- unsupported (100) nanosheet comprising 6 cationic layers of antipolar Pbca-Hf0.5Zr0.5O2, orientation given for a 10.0 Å × 5.2 Å × 5.1 Å cell, alternating hafnium and zirconium planes, biaxial strain ε = -3%, bare surfaces: LDA on r2SCAN+rVV10 geometries (remark: not checked against measurements) energy of the corresponding bulk at the same strain with respect to unstrained monoclinic (P21/c) bulk 62.4 meV per cation
- freestanding (111)-oriented film of cubic ZrO2 (P-43m, 5 cation layers thick), at -3% biaxial strain, bare, held to its symmetry: r2SCAN on r2SCAN+rVV10 geometries (remark: not checked against measurements) energy of the corresponding bulk at the same strain with respect to unstrained monoclinic (P21/c) bulk 167.7 meV per cation
- a free-standing (100) film of 8 cation layers cut from tetragonal (P42/nmc) HfO2, indexed on a 3.6 × 3.6 × 5.2 Å cell, at +3% biaxial strain, bare: one-shot HSE06 on r2SCAN+rVV10 orbitals and geometries (remark: not checked against measurements) energy of the corresponding bulk at the same strain with respect to unstrained monoclinic (P21/c) bulk 198.7 meV per cation